Calculated properties

Ti (P63/mmc), interstitial Fe / RPBE on r2SCAN geometries (remark: not checked against measurements) / solution energy of Fe relative to bulk Fe: 1.18 eV
H<sub>2</sub>* + Cl* → HCl* + H* on NiSi(111) (Ni/Si termination, precovered with 6.9 Cl per nm²), slab cell with a surface area of 1.16 nm² / rev-vdW-DF2 (remark: this method missed its lab check on clean surfaces' barriers; the layer rearranges into a higher form than its reference, and a lower one may exist) / activation energy relative to the separately adsorbed reactants: 0.93 eV / E<sub>a</sub>,rev (from separately adsorbed products): 0.38 eV
cleavage of SiH<sub>3</sub>Cl* into SiH<sub>3</sub>* and Cl* on CoSi(100) with Co/Si termination and 1.9 preadsorbed EtCp per nm², slab cell with a surface area of 1.56 nm² / harmonic transition-state theory on r2SCAN+rVV10//rev-vdW-DF2 (remark: the same calculation in rev-vdW-DF2 missed its lab check on clean surfaces' barriers; it may split as it lands; the slab's lower magnetic state isn't used) / decadic logarithm of the forward rate coefficient in s⁻¹ at 200 °C: 9.1 / decadic logarithm of the forward rate coefficient in s⁻¹ at 300 °C: 9.7 / decadic logarithm of the forward rate coefficient in s⁻¹ at 400 °C: 10.2
AlN (aluminum nitride), Ti substitutional on Al next to a Zr substitutional on Al, charge +1, spin 1/2, about Cs symmetry, nucleus: Ti with 4 N at 1.94 to 2.07 Å, part of the defect and with the most spin / r2SCAN on HSE06 geometries (remark: transition-metal guests' couplings missed their lab check; much of the isotropic part may be the PAW potential's error; the orbital term is left out, and may be large; in a test radical the isotropic part was over 25% off the all-electron value) / A<sub>iso</sub>(⁴⁷Ti): 20.4 MHz
IrF<sub>6</sub> on Si-terminated IrSi(011) (cell axes b < a < c) pre-covered with 7.6 I/nm², slab cell with a surface area of 1.57 nm² / r2SCAN+rVV10//rev-vdW-DF2 (remark: the same calculation in rev-vdW-DF2 missed its lab check on clean surfaces; the layer rearranges into a higher form than its reference, and a lower one may exist; it may split as it lands) / E<sub>ads</sub> − E<sub>ads</sub>(clean surface), positive if weaker: 2.01 eV
In<sub>2</sub>O<sub>3</sub> with an amorphous structure, O atom (bonded to 3 In; 3.56 Å from the defect) at an O vacancy with one H 2.5 Å away (charge -1; as H on metal; the missing O was bonded to 3 In; the metals nearest to the vacant site are In at 1.7 Å, In at 2.0 Å, In at 2.5 Å, In at 3.3 Å and In at 4.0 Å) / DFT (r2SCAN) (remark: not checked against measurements; a learned potential made the glass; it may ionize in a larger cell; metals trap two of the electrons, and in HSE06 such forms are almost never as stable as charge +1; without the cell's charged background, about 0.2 eV higher per unit of positive charge; with the core hole its sign may differ) / O 1s XPS binding energy shift (initial-state approximation) referenced to the mean of all O sites in the defect-free film: -0.29 eV / O 1s BE shift (initial state only, same atom, defective minus pristine): -0.18 eV
antiparallel bilayer of H-WTe2 on PtS2 in AbC CbC stacking, site letters run upward, cations lowercase and anions uppercase, layers constrained to equal in-plane lattice constants / DFT (LDA) (remark: not checked against measurements) / energy relative to AbC AcA stacking: 122.56 meV per unit cell / interlayer spacing d (between the facing atomic planes): 3.879 Å / dipole potential step (upper vacuum relative to lower vacuum): 164.4 mV
reactant complex of the gas-phase ligand exchange Co(tmeda)Cl2 + AlH(CH3)2 → CoH(tmeda)Cl + Al(CH3)2Cl, quartet; tmeda: tetramethylethylenediamine / ωB97X-D3(BJ) / r(Co–Cl) of the scissile bond: 2.28 Å / Co-Cl MBO (bond broken on reaction): 0.66 / r(Al–H) of the scissile bond: 1.62 Å / Al-H MBO (bond broken on reaction): 0.82 / distance between the Co and H atoms that become bonded in the reaction: 3.60 Å / cobalt-hydrogen bond order from Mayer analysis for the bond that the reaction forms: 0.00
the gas-phase reaction TaMe5 → TaMe4 + Me / a collision-limit estimate on PBE0-D3(BJ) (remark: not checked against measurements) / upper bound on log10(k∞/s⁻¹) at 200 °C: -6.3 / upper bound on log10(k∞/s⁻¹) at 300 °C: -1.9 / upper bound on log10(k∞/s⁻¹) at 400 °C: 1.2
initially bare Mo(110), then modified (added F: 4.8 per nm²), recoil ejection of Mo from the surface, kick along the outward normal to the Mo atom, which has 10 Mo-Mo and 2 Mo-F bonds to the surface and lies 1.37 Å below the highest atom, 0.84 nm² cell at 0 K / r2SCAN molecular dynamics (remark: this method missed its lab check on differences between elements' cohesive energies; it probably has to squeeze past another atom; from the kinematics of one elastic head-on hit from behind, so not a sputtering threshold) / lowest helium ion kinetic energy that can impart the threshold recoil: 57.0 eV / lowest neon ion kinetic energy that can impart the threshold recoil: 15.3 eV / lowest argon ion kinetic energy that can impart the threshold recoil: 10.6 eV / lowest krypton ion kinetic energy that can impart the threshold recoil: 8.80 eV / lowest xenon ion kinetic energy that can impart the threshold recoil: 8.98 eV / minimum incident electron energy to transfer the threshold recoil energy: 297 keV
ligand exchange between RuCl2(CO)3 and SiH3N(CH3)2 to give Ru(N(CH3)2)Cl(CO)3 and SiH3Cl in the gas phase / collision-limit rate theory on CCSD(T)//ωB97X-D3(BJ) (remark: not checked against measurements; no saddle was found, and the real rate may be far lower; the pair may be trapped as a complex) / upper-bound log₁₀[k<sub>∞</sub>(100 °C)/(cm³ molec⁻¹ s⁻¹)]: -9.5 / upper-bound log₁₀[k<sub>∞</sub>(200 °C)/(cm³ molec⁻¹ s⁻¹)]: -9.5 / upper-bound log₁₀[k<sub>∞</sub>(300 °C)/(cm³ molec⁻¹ s⁻¹)]: -9.5 / upper-bound log₁₀[k<sub>∞</sub>(400 °C)/(cm³ molec⁻¹ s⁻¹)]: -9.6
amorphous ternary oxide containing gallium and zinc in a mole ratio of 2 to 1, Ga atom (bonded to 5 O; 2.70 Å from the defect) at interstitial H (charge -1; as a hydroxyl; nearest metals Ga at 2.4 Å, Zn at 2.5 Å, Zn at 2.6 Å, Zn at 2.6 Å and Ga at 2.7 Å) / DFT (r2SCAN) (remark: such values missed their lab check; a learned potential made the glass; metals trap two of the electrons; includes a lasting rearrangement of the glass) / NQCC C_Q for Ga-71: -10.0 MHz / EFG tensor asymmetry: 0.59
oxidative addition of Si<sub>2</sub>H<sub>6</sub> to Ir(hfac)(CO) in the gas phase, giving Ir(SiH<sub>3</sub>)<sub>2</sub>(hfac)(CO), hfac: hexafluoroacetylacetonate / ωB97M-V//ωB97X-D3(BJ) (remark: this method missed its lab check on transition metals' reaction enthalpies) / molar reaction enthalpy Δ<sub>r</sub>H at T = 298 K: -292.5 kJ mol⁻¹ / reaction Gibbs energy Δ<sub>r</sub>G at 100 °C and 1 bar: -231.4 kJ mol⁻¹ / reaction Gibbs energy Δ<sub>r</sub>G at 200 °C and 1 bar: -214.2 kJ mol⁻¹ / reaction Gibbs energy Δ<sub>r</sub>G at 300 °C and 1 bar: -197.1 kJ mol⁻¹ / reaction Gibbs energy Δ<sub>r</sub>G at 400 °C and 1 bar: -180.0 kJ mol⁻¹
reaction Hdmap* → dmap* + H* on Al-terminated NiAl(100), Hdmap: 1-dimethylamino-2-propanol, dmap: 1-dimethylamino-2-propoxide / r2SCAN+rVV10//rev-vdW-DF2 (remark: the same calculation in rev-vdW-DF2 missed its lab check) / E<sub>TS</sub> − E<sub>IS</sub>, with the adsorbed reactant as initial state: 0.18 eV / E<sub>TS</sub> relative to the gas-phase reactant: -1.62 eV
4H-SiC (P63mc), Be on Si's site next to Cl on C's site, on the hexagonal site of C and the quasi-cubic site of Si, net spin 0 μB at charge +1 and 1 μB at charge 0, in a metastable form at charge +1 / HISS / ΔQ (+1/0): 1.54 amu^½ Å / largest shift in atomic position between the relaxed +1 and 0 charge states: 0.27 Å
amorphous phosphosilicate with a 1:8 phosphorus-to-silicon atom ratio (represented by Si<sub>32</sub>P<sub>4</sub>O<sub>74</sub>), reaction P=O + H2 → P(H)-OH of one molecule with one P=O bond, representative site with d(P=O) = 1.45 Å, nearest-neighbour O at 1.45, 1.57, 1.58 and 1.58 Å from the attacked P, =O atom bound to 1 P / r2SCAN on r2SCAN+rVV10 geometries (remark: barely checked against measurements; the glass is a bond-switching model; probably about 0.2 eV too low, to judge by coupled cluster on molecules) / transition-state energy relative to the gas-phase molecule and pristine glass: 2.22 eV / E<sub>TS</sub> − E(lowest state of the molecule beside the bond): 2.24 eV